Computed values

Compound & Symmetry & Case & Method & Remark & Result \\
\hline
Ir & Fm$\bar{3}$m, #225 & Ir-site V impurity at the edge dislocation (b = 1/2⟨110⟩), b = 1/2⟨110⟩, ξ ∥ ⟨112⟩, (111) glide plane, defect repeated periodically every 9.4 Å along the line & DFT-PBEsol & - & nearest-neighbor distance of V at the dislocation core 2.56 Å; Löwdin charge on V at the dislocation core 0.28 e; separation between the most favourable binding site and the centre of the dislocation core 3.2 Å; excess Voronoi volume of the lowest-energy site, evaluated in the undecorated dislocation core -2.9 % \\
SiC & P6$_3$mc, #186 & V substituting for Si at the 30° Si-core basal Shockley partial, 4H polytype, Burgers vector 1/3⟨1-100⟩, line along ⟨11-20⟩, glide plane (0001), core structure: glide set, with its core atoms paired along the line, one defect per 12.3 Å of line & DFT (r2SCAN) & - & shortest interatomic distance to V at the core in charge state 0 1.99 Å; Löwdin charge on V at the dislocation core in charge state 0 1.15 e; local magnetic moment of V at the dislocation core, charge state 0 (Hirshfeld partitioning) 0.94 μ_B; distance from the dislocation core center to the most stable site, q = 0 2.7 Å; excess Voronoi volume of its most stable site in the clean dislocation core, for charge state 0 4.3 % \\
Ti & P6$_3$/mmc, #194 & substitutional V solute on the Ti site at the (0001) deformation fault (I2) & DFT (r2SCAN) & an electronic state is unsure; this method probably overstates the magnetism & shortest interatomic distance from V at the site adjacent to the fault plane (closest site) 2.878 Å; distance between V and its closest neighboring atom, far from the fault 2.847 Å; relaxation volume far from the fault -2.3 Å³ \\